Simulation summary

Calculations on NaBa2Sr2Ta3O12 in Fmmm with DFT (PBEsol) (remark: doubtful: the cell and its end members may not have kept one structure) yield a ΔH_mix relative to NaBa4Ta3O12 (Im-3m) and NaSr4Ta3O12 (Im-3m) of 1.600 meV atom⁻¹.